HISS predicts that monoclinic CSi3 (Cm) has a volume per atom of 14 Å³/atom. GFN1-xTB (tight binding) predicts that trigonal InAl2P2As (P3m1) has an elastic tensor component C44 of 20.90 GPa, a νH of 0.327, a HV (empirical estimate) of 3.886 GPa, a longitudinal sound velocity vl (polycrystalline) of 5.224 km/s, a polycrystalline transverse sound velocity of 2.649 km/s and a Debye temperature from elastic wave velocities of 310.5 K. SevenNet-l3i5 (machine-learned potential) gives orthorhombic YBO2S (Cmc2_1) a volume per atom of 19 Å³/atom. SCAN+rVV10 predicts that gamma'-MoC (P63/mmc) (at 8 GPa) has a volume per atom of 10 Å³/atom. PBEsol gives rhombohedral Nb2Os3Sn2 (R3m) (remark: without LO-TO splitting) a highest optical phonon frequency at Γ of 222 1/cm. r2SCAN predicts that hexagonal KIBr2 (P6_3/mmc) (remark: without LO-TO splitting) has a highest optical phonon frequency at Γ of 204 1/cm. HSE06 predicts that hexagonal YAgSi (P6_3mc) (remark: doubtful: it includes the strain energy of another functional's geometry) has a ΔEf of -0.6 eV per atom. DD-r2SCANH predicts that tetragonal LiNa2BN2 (I4/mmm) has a calculated electronic band gap of 3.6 eV. rSCAN gives monoclinic Na2SnZrSeS3 (Pm) (remark: doubtful: it includes the strain energy of another functional's geometry) a ΔEf of -1.3 eV per atom. B1WC gives rhombohedral ordered In0.75Ga0.25As0.75Sb0.25 (R3m) a calculated electronic band gap of 0.3 eV. TM gives tetragonal HgSb2 (I4_122) a volume per atom of 31 Å³/atom. PET-MAD-S 1.6 (machine-learned potential) predicts that hexagonal CsBeP (P-6m2) has a modulus of rigidity (Hill average) of 34.21 GPa, a Young's modulus (Voigt–Reuss–Hill average) of 81.95 GPa, an elastic tensor component C11 of 118.2 GPa, an elastic tensor component C12 of 21.33 GPa, an elastic tensor component C13 of 10.68 GPa and an elastic tensor component C33 of 90.26 GPa.